Computed values

Formula  Case  Functional  Remark  Result
thermal ALD of Ir on Ir(111) from Ir(acac)(CO)2, then (CH3)2NNH2  doses: 10 Pa for 2 s then 100 Pa for 10 s, with 5 s purges, acac: acetylacetonate  a mean-field microkinetic model on RPBE//rev-vdW-DF2 (worse than guessing on published processes)  this model missed its lab check; the model has no sink for the precursor's carbon, so any that stays limits growth; no growth of Ir, with solid C favoured; that may be false, as this functional puts deposition too far uphill  net Ir GPC at 100 °C 0.00 atoms/nm²; net Ir GPC at 200 °C 0.00 atoms/nm²; net Ir GPC at 300 °C 0.028 atoms/nm²
CpIr(C2H4)2–purge–Si2H6–purge sequence for thermal ALD of IrSi on the Si-terminated IrSi(011) substrate (lattice constants b < a < c)  doses: 10 Pa for 2 s then 100 Pa for 10 s, with 5 s purges  a mean-field microkinetic model on optB88-vdW//rev-vdW-DF2 (worse than guessing on published processes)  this model missed its lab check; growth from the precursor alone may be false; the model has no sink for the precursor's carbon, so any that stays limits growth; self-limited growth, off the film's composition, with solid SiC favoured  net Ir GPC at 300 °C 3.4 atoms/nm²; net Si GPC at 300 °C 5.6 atoms/nm²